Simulation summary

compound; symmetry; case; functional; remark; result
gaseous InCl2(CO); -; name: carbonyldichloroindium; ωB97M-V//ωB97X-D3(BJ); not checked against measurements; adiabatic EA 3.24 eV
indium(III) phosphide (InP); F-43m; [111] compression with full transverse and shear relaxation; DFT-r2SCAN; not checked against measurements; "ideal compressive strength (first maximum of the true stress) 18.9 GPa; compressive ε_eng at σ_peak 23.1 %; ratio of theoretical strength to Young's modulus (σth/E) 0.169"
IrAl growth by thermal ALD on mixed Al/Ir-terminated IrAl(110) with the pulse sequence Ir(acac)(CO)2–AlI3–H2; -; doses: 10 Pa for 2 s then 100 Pa for 10 s then 100 Pa for 10 s, with 5 s purges, acac: acetylacetonate; a mean-field microkinetic model on RPBE//rev-vdW-DF2 (worse than guessing on published processes); "this model missed its lab check; growth from the precursor alone may be false; the model has no sink for the precursor's carbon, so any that stays limits growth; no growth of IrAl, with solid Al2O3 favoured; that may be false, as this functional puts deposition too far uphill"; "net Al deposition per ALD cycle at 200 °C 0.12 atoms/nm²; net Ir deposition per ALD cycle at 200 °C 0.12 atoms/nm²"
free-standing (011) slab of polar orthorhombic (Pca21) Hf0.5Zr0.5O2 with 8 cation layers; -; polar c axis, alternating Hf/Zr planes, (1×2) surface cell, 1 O²⁻ added to the positive face and as many removed from the negative face per 75 Å²; one-shot HSE06 on r²SCAN+rVV10 orbitals and geometries; "not checked against measurements; the k-mesh can miss a band edge"; "electron affinity χ of the positively poled surface, referenced to the bulk conduction band minimum 1.33 eV; electron affinity (EA) based on the bulk conduction band edge, on the face with negative polarisation charge 1.50 eV"
exchange reaction Ga(CH3)3(g) + Si2H6(g) → GaH(CH3)2(g) + CH3SiH2SiH3(g); -; -; CCSD(T)//ωB97X-D3(BJ); "not checked against measurements; its basis overbinds saddles with such heavy atoms, so the barrier is probably too low"; ΔH‡ (298 K, singlet path, vs. separated reactants) 109.5 kJ/mol
gas-phase fragmentation of precursor ion SnCl(OH)2⁺ to product ion SnCl(OH)⁺ and neutral OH; -; -; ωB97M-V//ωB97X-D3(BJ); not checked against measurements; fragmentation energy at 0 K 3.23 eV
gas-phase dissociative ionization e⁻ + InMeI2 → InI2 + CH3⁺ + 2 e⁻; -; -; B2GP-PLYP-D3(BJ)//ωB97X-D3(BJ); not checked against measurements; thermochemical reaction threshold ΔE(0 K) 12.19 eV
a-Ga-Zn-O (cation ratio Ga:Zn = 5:1); -; O atom (bonded to 2 Ga and 2 Zn at 1.92 to 2.10 Å), pristine, quenched model 1; HSE06 on r²SCAN geometries; "such values missed their lab check; a learned potential made the glass; the sign means little, as η is near 1"; ¹⁷O quadrupole coupling C_Q (eQV_zz/h) -1.75 MHz
AlN(0001) with 0.75 ML NH2 + 0.25 ML NH3 on the surface Al atoms; -; reaction NH2* + Hacac → acac* + NH3 (Hacac = acetylacetone (enol)), in-plane cell area 1.00 nm², pressure of the gas 10 Pa; transition-state theory on HSE06-D3(BJ)//r²SCAN+rVV10; "r2SCAN+rVV10 missed its lab check on sticking probabilities; an upper limit; from a constrained structure, not a true saddle; the polar slab has an unscreened field; with estimated vibrations"; log10(k/s⁻¹) from the adsorbed state at 250 °C -24.0
iridium (Ir); -; substitutional palladium; DFT-r2SCAN; the same calculation in PBEsol missed its lab check; "defect relaxation volume 0.5 Å³; slope of the defect formation energy versus biaxial strain in the (111) plane (tensile positive) -18 meV/%; formation energy change per unit tensile strain under [100] uniaxial stress -5 meV/%"
In4AsP3; P-43m; interstitial Ti, an ordered alloy; DD-RSH-CAM; "a lower state may be missing; this method missed its lab check on levels"; "ZPL position for electron capture by a center of charge +3 0.80 eV; reorganisation energy λ for electron capture by a centre of charge +3 0.17 eV; avg. phonon energy (e⁻ capture at q = +3) 33 meV; lower bound on the electron–phonon coupling strength (Huang–Rhys S) for electron capture at defect charge +3 5.1; classical electron capture barrier for charge state +3 0.58 eV; vertical emission energy for radiative electron capture by the +3 state 0.63 eV"
β-phase Si3N4(0001) surface carrying 6.0 fluorine atoms and 6.0 NH groups per nm² on which 1.3 nitrogen atoms per nm² have then been exchanged for 3 F apiece; -; reaction N(surface) + 3/2 F2(g) → 3 F(surface) + 1/2 N2(g), simulation cell with a 1.50 nm² cross-section parallel to the surface; RPBE//r²SCAN+rVV10; "not checked against measurements; a rebuilt layer, which a real surface needn't reach"; mean energy of reaction for building up this coverage from zero -8.91 eV
the gas-phase reaction Rh(Me-amd)(CO)2 → Rh(Me-amd)(CO) + CO; -; Me-amd: N,N'-dimethylacetamidinate; optB88-vdW//PBE0-D3(BJ); not checked against measurements; heat of reaction, ΔH, at 298 K 226.8 kJ/mol
the first transition state in the aqueous cleavage of the Si-Si bond of Si(OH)3-SiH3 (a cluster model of silicon) by NH2O⁻; -; "3 further explicit waters, etchant at 1 mol/L, associative path; at this point: Si-O forms"; B3LYP-D4/C-PCM; -; "d(Si–Si) for the bond to the leaving group 2.332 Å; imaginary frequency magnitude 82 cm-1; interatomic distance r(Si-O) for the developing bond 2.211 Å; bond angle between the attacking and departing groups 78 degrees"
near-interface N dangling bond with two Si back bonds for Si3N4 on polar-oriented Al0.25Ga0.75N; -; 2.4 Å into the amorphous Si3N4 from interface 2, the N face, (000-1), of Al0.25Ga0.75N against Si3N4, total charge 0, reaction: N• + H2 → N-H + H; RPBE + transition-state theory with a kT/h prefactor; "one path at one site in one model; an end point may not be fully relaxed; not checked against measurements"; "common logarithm of the forward rate coefficient in s⁻¹, with zero-point correction, at 125 °C 3.5; common logarithm of the forward rate coefficient in s⁻¹, with zero-point correction, at 400 °C 7.6"
a-SiO2 with a surface OH coverage of 4.1 per nm²; -; "reaction [CH3O3S]* + Ru(tmm)(CO)3 → [CH3O3S]Ru(tmm)(CO)2* + CO (Ru(tmm)(CO)3 = tricarbonyl(trimethylenemethane)ruthenium) at a full inhibitor layer of methanesulfonic acid (bound by MeSO3H + OH* → CH3SO3* + H2O; 3.4 per nm²), cell footprint 1.45 nm²"; optB88-vdW//r²SCAN+rVV10; "not checked against measurements; from a constrained structure, not a true saddle; one patch of a glass that a learned potential made; the slab has a lower form"; "energy of the transition state with respect to the separated reactants 1.51 eV; activation barrier from the adsorbed state 2.34 eV"